DFT results

AgPd₂RhMg₄ [#166], neutral Pd vacancy defect (Vac_Pd), 32-atom cell by r²SCAN → average outward displacement of the defect's nearest neighbors 0.000 Å, maximum displacement of a host atom from its unrelaxed position 0.094 Å
InCo₂Sc [#123], neutral Sc-on-In antisite defect (Sc_In), 32-atom cell by r²SCAN → average outward displacement of the defect's nearest neighbors -0.003 Å, maximum displacement of a host atom from its unrelaxed position 0.065 Å
ZrHf₃C₂Te₂ [#156], neutral Zr vacancy defect (Vac_Zr), 32-atom cell by r²SCAN → average outward displacement of the defect's nearest neighbors 0.114 Å, maximum displacement of a host atom from its unrelaxed position 0.115 Å
GaCrInF₆ [#5], neutral F vacancy defect (Vac_F) (site 1 of 3), 27-atom cell by HSE → average outward displacement of the defect's nearest neighbors -0.182 Å, maximum displacement of a host atom from its unrelaxed position 1.088 Å